{"compound": "GaP", "space_group": "No. 216", "system": "undissociated screw dislocation, Burgers vector 1/2⟨110⟩, line along ⟨110⟩, core structure: glide set, reconstructed with a double period, dipole array with cores 19 Å apart", "method": "DFT (r2SCAN)", "remark": "not checked against measurements", "smallest bond angle (at the core) [degrees]": 91, "largest bond angle (at the core) [degrees]": 127, "lowest change in an atom's Voronoi volume from the bulk (at the core) [%]": -4.0, "highest change in an atom's Voronoi volume from the bulk (at the core) [%]": 8.3}